First-principles data

Y₂Ti₂Co₁₅ [R3̄m] | r2SCAN+DMFT at 600 K with a fixed double counting, paramagnetic, with an assumed rate for phonons | ρ(T = 600 K) calculated within DMFT 84.6 uOhm cm
Mn₄N₃ [I4/mmm] | r2SCAN+DMFT at 600 K, paramagnetic, with an assumed rate for phonons | ρ(T = 600 K) calculated within DMFT 176 uOhm cm | S (DMFT, 600 K) -13.3 μV K⁻¹
Fe₅Co₄Ge [R3̄m], double counting: fixed, bands: r2scan, kelvin: 600 | r2SCAN+DMFT at 600 K with a fixed double counting, paramagnetic, with an assumed rate for phonons | ρ(T = 600 K) calculated within DMFT 127.2 uOhm cm | paramagnetic DMFT Seebeck coefficient at 600 K -13 μV K⁻¹
TiFeCoSi [F4̄3m] | r2SCAN+DMFT at 600 K with a fixed double counting, paramagnetic, with an assumed rate for phonons | ρ(T = 600 K) calculated within DMFT 156 uOhm cm